Within an optimally tuned hybrid (PBE-based), wollastonite-type CaGeO3 is found to have a tuned fraction of short-range exact exchange of 31.8 % and a second central moment of the Wannier function used in the tuning procedure of 1.02 Å².

The (0001) surface of InGe2SbTe5 (space group P3m1) was studied in r2SCAN+rVV10, where its specific surface energy equals 0.17 J m-2.

Within r2SCAN, a neutral vacancy on the Au sublattice in barium strontium gold silicide BaSrAuSi3 (space group Fmmm, #69) is found to have a change in total cell magnetization due to one vacancy of 0.00 μ_B.

Within DD-r2SCANH, marcasite-type FeP2 is found to have an E_g^dir − E_g (DD-r2SCANH) of 0.24 eV.

Within r2SCAN, Ruddlesden-Popper Ba2SnO4 (space group I4/mmm, #139) is found to have a depth of the hole polaron level of 1.42 eV and an E_ST(h⁺) of 0.441 eV.

the erbium bismuth oxide ErBiO3 (space group Ibca, #73) was studied in HSE06 (remark: 4f levels left out), where its computed smallest direct gap equals 3.13 eV and its computed E_g (with SOC) equals 2.86 eV.

Within r2SCAN+rVV10, intermetallic MgAl5 (space group P6/mmm, #191) is found to have a net magnetic moment μ of 0.00 μB per atom.

the hafnium zirconium nitride Hf2ZrN (space group Cmmm, #65) was studied in r2SCAN, where its bulk modulus B equals 143 GPa.

Within r2SCAN+rVV10, the titanium selenide Ti2Se (space group P4/nmm, #129) (spin-restricted) is found to have a density of 5.35 g cm⁻³, an E_coh of 5.04 eV/atom and a total DOS at the Fermi energy of 0.631 per eV per atom.

the ruthenium germanide Ru2Ge3 (space group Pbcn, #60) was studied in LDA, where its bulk modulus B equals 199 GPa.

The (010) facet of yttrium gallium oxide Y3GaO6 (space group Cmc21, #36) was studied in r2SCAN+rVV10, where its ionization potential (semilocal DFT) equals 7.10 eV and its depth of the conduction band minimum below the vacuum level in semilocal DFT equals 2.75 eV.

GaAl2Sb3 (space group Cc) was studied in r2SCAN+rVV10, where its density equals 4.68 g cm⁻³, its energy relative to the most stable decomposition products equals 3 meV atom⁻¹ and its E_coh equals 3.38 eV/atom.